Sc4Au4SnGe3 [P-43m, no. 215]
functional: r2SCAN
direction-averaged hole mass mh (harmonic mean): 0.242 m_e
maximum zone-centre vibrational frequency of the computational cell: 254.8 cm-1
mixing enthalpy with respect to F-43m ScAuSn and F-43m ScAuGe: 11.73 meV/atom

TiNbCoAl5 [P4/mmm, no. 123]
functional: PET-OMat-S (machine-learned potential)
bulk modulus B0: 112 GPa

Mg5OTe4 [I-4m2, no. 119]
functional: MACE-MPA-0 (machine-learned potential)
elastic stiffness coefficient c44: 11.83 GPa
ν (Hill average): 0.343
longitudinal acoustic velocity (polycrystalline average): 3.886 km/s
isotropic aggregate VS: 1.901 km/s
Debye characteristic temperature from elastic data: 209.1 K

GaAl2P3 [I-4m2, no. 119], +1% biaxial strain in the (001) plane
functional: MS-B86bl
strain-induced change in total energy: 1.645 meV/atom
average of the two in-plane principal stresses (tension taken as positive): 1.297 GPa

Pb5S4Te [R-3m, no. 166], +1% biaxial strain in the (11-20) plane
functional: HSE06
lowest q = 0 optical phonon frequency ν_opt (minus sign if imaginary): -39.18 cm-1

MgHg3SeTe2S [Pm, no. 6]
functional: PET-OMat-S (machine-learned potential)
formation energy: -0.35 eV atom⁻¹

Zr3HfZn4 [P4/mmm, no. 123]
functional: HSE06
calculated electronic band gap: 0.00 eV

MnPtCu2 [I4/mmm, no. 139], +1.5% uniaxial strain along [110]
functional: r2SCAN
near-Fermi-level density of states (DOS, window half-width ≈ 0.2 eV): 0.338 states/eV per atom
average electron speed at the Fermi level: 7.155 10⁵ m/s
spin polarisation in the vicinity of the Fermi level: -24.45 %
maximum local spin moment: 4.085 μB
strain-induced change in total energy: 1.613 meV/atom
uniaxial stress (tension positive): 2.491 GPa